B2 RuTi | DFT-PBEsol | density of states within about 0.2 eV of the Fermi energy: 0.263 states/eV per atom | average electron speed at the Fermi level: 6.899 10⁵ m/s
cubic AlCu2Nb in Fm-3m, No. 225 | DFT-HSE06 | density of states within about 0.2 eV of the Fermi energy: 0.450 states/eV per atom | average electron speed at the Fermi level: 4.471 10⁵ m/s
cubic IrTi3 in Fm-3m, No. 225 | DFT (LDA) (remark: not the ground state) | density of states within about 0.2 eV of the Fermi energy: 1.612 states/eV per atom | average electron speed at the Fermi level: 3.009 10⁵ m/s | largest local spin magnetic moment μ_spin: 0.000 μ_B
rhombohedral Al3Fe3Si in R-3m, No. 166 | DFT-r2SCAN | density of states within about 0.2 eV of the Fermi energy: 0.624 states/eV per atom | isotropic shear modulus μ (Hill approximation): 120.3 GPa | Young's modulus E in the Hill approximation: 295.5 GPa | stiffness matrix element C11: 354.2 GPa | stiffness matrix element C12: 107.3 GPa | stiffness matrix element C13: 93.03 GPa
hexagonal NiLaAs in P6_3/mmc, No. 194, on the lattice of LaNiSb | rMS-RPBEl | density of states within about 0.2 eV of the Fermi energy: 0.402 states/eV per atom | largest local spin magnetic moment μ_spin: 0.000 μ_B
orthorhombic ZrSiGe2 in Pmm2, No. 25 | TASK | density of states within about 0.2 eV of the Fermi energy: 0.113 states/eV per atom
monoclinic CoRh in C2/m, No. 12 | DFT-PBEsol | density of states within about 0.2 eV of the Fermi energy: 1.642 states/eV per atom | average electron speed at the Fermi level: 2.720 10⁵ m/s | spin polarization near the Fermi level: 1.08 % | largest local spin magnetic moment μ_spin: 1.486 μ_B
orthorhombic Al3Ir3NbTa2 in Amm2, No. 38 | TM | density of states within about 0.2 eV of the Fermi energy: 0.416 states/eV per atom
Pb2CoVO6 in Fm-3m, on the lattice of Pb2CoNbO6 | DFT-PBEsol | density of states within about 0.2 eV of the Fermi energy: 0.563 states/eV per atom | spin polarization near the Fermi level: -42.67 % | largest local spin magnetic moment μ_spin: 1.969 μ_B
rhombohedral MoFeF6 in R-3, No. 148, on the lattice of CuMoF6 | DFT-r2SCAN | density of states within about 0.2 eV of the Fermi energy: 0.740 states/eV per atom | spin polarization near the Fermi level: 7.49 % | largest local spin magnetic moment μ_spin: 3.997 μ_B
rhombohedral In2Cu2Pd in R-3m, No. 166 | DFT-PBEsol | density of states within about 0.2 eV of the Fermi energy: 0.260 states/eV per atom
BaCu2Bi4 in Cmmm, +0.8% biaxial strain in the (010) plane | rev-vdW-DF2 | density of states within about 0.2 eV of the Fermi energy: 0.530 states/eV per atom | E_strain: 0.887 meV atom⁻¹ | direction-averaged in-plane stress σip (positive for tension): 0.634 GPa